Simulation summary

r2SCAN+rVV10 predicts that an N atom (in C4H13N2Sn; bonded to 2 C and Sn; accepting an H bond from O; one of 2 alike) of the adsorbed product of the step O-Sn(NMe2)3* → O-SnH(NMe2)2* + MeN=CH2 (earlier: Sn(NMe2)4 binds at O-H and loses NMe2 as HNMe2) on (101) surface of α-cristobalite SiO₂ with a single-silanol density of 4.9 nm⁻² (adsorption density 0.61 nm⁻²) (remark: the product may have lower forms) has a min. N-C bond distance of 1.46 Å, a longest N–C bond length of 1.47 Å, a N–Sn bond length of 2.04 Å, a H···A contact length of the accepted hydrogen bond (D = O) of 1.90 Å and a perpendicular height above the outermost heavy atom of the adsorbate-free substrate of 1.7 Å.